DFT results

Mo8O21 (space group C2) was studied in r2SCAN+U, where its ρ equals 4.34 g cm⁻³.